Simulation summary

HSE06 (partly with r2SCAN force constants) + T-matrix run on 4H-silicon carbide [P63mc, No. 186], Fe-on-C substitution (FeC), 4H polytype, C_k site, charge +1, 1 unpaired e⁻, off-site Fe (in effect an interstitial adjacent to a vacancy) (remark: not checked against measurements; the defect's scattering is probably a little low; a charged defect's resonance can depend on the cell's size; leaves out scattering by the defect's spin or reorientation; from a small supercell, whose images affect the defect strongly) finished: lowest resonant phonon-scattering frequency (sharp or broad, from the scattering phase shifts) = 4.0 THz
HSE06 (partly with r2SCAN force constants) + T-matrix run on alpha-gallium oxide [R-3c, No. 167], interstitial Mg (Mg_{i}), charge state +2 (remark: not checked against measurements; the defect's scattering is probably a little low; a charged defect's resonance can depend on the cell's size) finished: lowest resonant phonon-scattering frequency (sharp or broad, from the scattering phase shifts) = 3.3 THz
HSE06 (partly with r2SCAN force constants) + T-matrix run on boron nitride (BN) [F-43m, No. 216], La-on-B substitution (LaB), charge state +2 (remark: not checked against measurements; the defect's scattering is probably a little low; a charged defect's resonance can depend on the cell's size; from a small supercell, whose images affect the defect strongly) finished: lowest resonant phonon-scattering frequency (sharp or broad, from the scattering phase shifts) = 4.7 THz
r2SCAN + T-matrix run on ZnInGaO4 [R3m], Sb on In's site, ordered model, charge +2 (remark: not checked against measurements; the defect's scattering is probably a little low; a charged defect's resonance can depend on the cell's size; the real, disordered material conducts heat much less well) finished: lowest resonant phonon-scattering frequency (sharp or broad, from the scattering phase shifts) = 2.5 THz
r2SCAN + T-matrix run on carbon (C) [Fd-3m, No. 227], interstitial Fe (Fe_{i}), charge state +2 (remark: not checked against measurements) finished: lowest resonant phonon-scattering frequency (sharp or broad, from the scattering phase shifts) = 6.2 THz